Calculated properties

splitting of surface-bound SiH3Cl into adsorbed SiH3 and one chlorine adatom on the silicon-terminated (111) face of C54-structure TiSi2 precovered with 8.8 extra silicon atoms per square nanometer, slab area 1.36 × 10⁻¹⁴ cm² per cell | rev-vdW-DF2 | Si-Cl distance in the transition state (breaking bond): 2.37 Å | magnitude of the transition state's imaginary frequency (rigid slab): 162 cm-1 | net Bader charge on the adsorbate in the transition state: -0.16 e | zero-point correction to the forward barrier: -0.02 eV
dissociative electron attachment to gas-phase In(NCO)2 forming NCO⁻ and In(NCO) | PBE0-D3(BJ)//ωB97X-D3(BJ) (remark: not checked against measurements) | thermochemical threshold energy at 0 K: -1.65 eV
ZnTe (space group F-43m), Ge on Zn's site | r2SCAN+rVV10 with HSE06 band edges (remark: a further charge may be stable) | highest stable charge: 2 e
aqueous half-reaction [Au(OH)3(H2O)] + 2 H⁺ + 2 e⁻ ⇌ [Au(OH)(H2O)] + 2 H2O | r2SCAN-D4/SMD//B3LYP-D4 with no outer waters (remark: the same calculation in ωB97M-V/SMD missed its lab check; the method's mean absolute error on like measurements is 0.26 V) | standard reduction potential vs SHE: 1.04 V